DFT results

one hafnium atom replacing titanium at a lattice site 1.3 Å below the terminating aluminum layer of the gamma-phase TiAl (110) surface ((hkl) based on the 4-atom cell) was studied in BEEF-vdW on rescaled rev-vdW-DF2 geometries (remark: the same calculation in rev-vdW-DF2 missed its lab check on pure metals), where its substitution energy (Hf taken from solid Hf, Ti returned to solid Ti) equals 0.16 eV and its segregation energy (from the like site 4.2 Å deep, negative if this site is favored) equals -0.10 eV. Si_Ni antisite 4.0 Å below the Ni/Si-terminated NiSi(111) surface (b < a < c setting) was studied in BEEF-vdW on rescaled rev-vdW-DF2 geometries (remark: the same calculation in rev-vdW-DF2 missed its lab check on pure metals), where its substitution energy (Si taken from solid Si, Ni returned to ferromagnetic solid Ni) equals 2.28 eV. Within RPBE on rescaled rev-vdW-DF2 geometries, silver replacing one host atom in the outermost plane of the rhodium (100) surface (remark: the same calculation in rev-vdW-DF2 missed its lab check on pure metals) is found to have a substitution energy (Ag taken from solid Ag, Rh returned to solid Rh) of -0.16 eV and a segregation energy (from the like site 3.7 Å deep, negative if this site is favored) of -1.25 eV. Within rev-vdW-DF2, the NiAl(110) slab with one Ge atom substituted at the Al site 4.2 Å below its Al/Ni-terminated surface (remark: this method missed its lab check on pure metals) is found to have a substitution energy (Ge taken from solid Ge, Al returned to solid Al) of 1.08 eV. Within r2SCAN+rVV10 on rescaled rev-vdW-DF2 geometries, S in place of one Mo atom in the top plane of the Mo(110) surface (S relaxes off the site) (remark: the same calculation in rev-vdW-DF2 missed its lab check on pure metals) is found to have a substitution energy (S taken from gaseous H2S minus H2, Mo returned to solid Mo) of -1.74 eV and a segregation energy (from the like site 4.4 Å deep, negative if this site is favored) of -3.09 eV. substitutional C at the Ti site 4.0 Å below the Al-terminated Al3Ti(110) surface (C does not stay on-site when relaxed) was studied in RPBE on rescaled rev-vdW-DF2 geometries (remark: the same calculation in rev-vdW-DF2 missed its lab check on pure metals), where its substitution energy (C taken from gaseous CH4 minus 2 H2, Ti returned to solid Ti) equals 4.55 eV. Within rev-vdW-DF2, Ge-doped Ru(10-11) (one substitutional dopant, site 0.3 Å below the surface) (remark: this method missed its lab check on pure metals) is found to have a substitution energy (Ge taken from solid Ge, Ru returned to solid Ru) of -1.40 eV and a segregation energy (from the like site 4.4 Å deep, negative if this site is favored) of -1.68 eV. Within BEEF-vdW on rescaled rev-vdW-DF2 geometries, Ti in place of one Co atom 1.9 Å below the ferromagnetic Co(0001) surface (remark: the same calculation in rev-vdW-DF2 missed its lab check on pure metals) is found to have a substitution energy (Ti taken from solid Ti, Co returned to ferromagnetic solid Co) of -0.58 eV and a segregation energy (from the like site 4.0 Å deep, negative if this site is favored) of -0.07 eV. Si in place of one Sc atom 4.9 Å below the Al/Sc-terminated Al3Sc(111) surface was studied in RPBE on rescaled rev-vdW-DF2 geometries (remark: the same calculation in rev-vdW-DF2 missed its lab check on pure metals), where its substitution energy (Si taken from solid Si, Sc returned to solid Sc) equals 2.96 eV. Within BEEF-vdW on rescaled rev-vdW-DF2 geometries, N-doped Ir(100) (one substitutional dopant, site 3.8 Å below the surface) (N does not stay on-site when relaxed) (remark: the same calculation in rev-vdW-DF2 missed its lab check on pure metals; the real surface reconstructs, unlike this one) is found to have a substitution energy (N taken from gaseous NH3 minus 3/2 H2, Ir returned to solid Ir) of 4.73 eV. Within RPBE on rescaled rev-vdW-DF2 geometries, Ge_Sc in ScSi(010) (Sc termination, depth 2.6 Å) (axes c < a < b) (remark: the same calculation in rev-vdW-DF2 missed its lab check on pure metals; run without spin, though it may be magnetic) is found to have a substitution energy (Ge taken from solid Ge, Sc returned to solid Sc) of 2.81 eV. Within BEEF-vdW on rescaled rev-vdW-DF2 geometries, Al in place of one Ti atom 0.4 Å below the Si/Ti-terminated TiSi(210) surface (axes b < c < a) (remark: the same calculation in rev-vdW-DF2 missed its lab check on pure metals) is found to have a substitution energy (Al taken from solid Al, Ti returned to solid Ti) of 1.16 eV and a segregation energy (from the like site 5.1 Å deep, negative if this site is favored) of -1.53 eV.